Computed values

When AuYCaGe(110) in F-43m (10.1 Å thin film) is calculated with DFT-PBEsol, the work function is 3.35 eV.
When Hf_Sc (site 3 of 4) in Ga3Sc5 in C2/m (sublattice concentration 1/20) is calculated with DFT-r2SCAN, the density of states within about 0.4 eV of the Fermi level is 0.795 states/eV per atom.
When the (110) surface of V5Mo in C2/m (11.0 Å film) is calculated with r2SCAN+rVV10, the surface energy is 3.33 J/m2.
We ran DFT-PBEsol on Ga4Rh in P-421c and found that its formation energy is -0.32 eV/atom.
When Ir_Co (next to 4 Mn and 8 Ni) in Ni4Co2FeMn in P4/mmm (sublattice concentration 1/8) is calculated with DFT-r2SCAN (remark: doubtful: the cell isn't fully relaxed), the substitution energy is -0.25 eV.
We ran DFT-PBEsol on Ru5CrV6 in Immm and found that its density of states within about 0.4 eV of the Fermi level is 1.130 states/eV per atom, its shear modulus (Hill average) is 110.2 GPa, its Young's modulus (Hill average) is 291.5 GPa, its Poisson's ratio (Hill average) is 0.322, its longitudinal speed of sound in a polycrystal is 6.734 km/s and its transverse speed of sound in a polycrystal is 3.450 km/s.
When V_Pt^{×} in Ni5Pd2Pt in Pmm2 (supercell of 32 atoms) is calculated with DFT-r2SCAN, the density of states within about 0.4 eV of the Fermi level is 0.997 states/eV per atom, the spin polarisation near the Fermi level is -68.44 %, the net spin moment of the cell is 20.16 μB and the largest spin moment on one atom is 0.962 μB.
We ran PET-OMat-S (machine-learned potential) on Hf_Pt^{×} in ZnPtHfMg in F-43m (32-atom supercell, elemental reference states) and found that its formation energy is 4.04 eV.
We ran r2SCAN+D3(BJ) on V_Ir^{×} (site 2 of 3) in Ga3ZnIr4Ca2 in P-4m2 (40-atom supercell, elemental reference states) and found that its formation energy is 1.40 eV.
When Cu_Ga in GaRh2LaGe in I4mm (sublattice concentration 1/5) is calculated with r2SCAN+SOC, the density of states within about 0.4 eV of the Fermi level is 0.486 states/eV per atom.
We ran DFT-r2SCAN on Fe_Co in Heusler SnCo2Hf in Fm-3m (sublattice concentration 1/16) and found that its substitution energy is 0.86 eV.
We ran DFT-HSE06 on the (100) surface of Ba2CoB2O6 in C2/m (12.5 Å film) (remark: not the ground state) and found that its electron affinity is 0.68 eV.
When CuAg3 in P4/nmm is calculated with DFT-HSE06, the density of states within about 0.4 eV of the Fermi level is 0.232 states/eV per atom.
We ran PBEsol+DMFT on Rh2MgSi(110) in Fm-3m (4.2 Å thin film) and found that its largest lasting moment of a d shell in the paramagnet is 0.045 μB, its largest instantaneous moment of a d shell is 1.087 μB and its mass enhancement of the quasiparticles is 1.106.
When HgInAu6Mg4 in P2/m is calculated with DFT-HSE06, the density of states within about 0.4 eV of the Fermi level is 0.215 states/eV per atom.
When a neutral P-on-Al antisite (site 1 of 4) in CdAl4P4Se in R3m (40-atom cell) is calculated with DFT-HSE06, the calculated gap between filled and empty levels is 0.000 eV.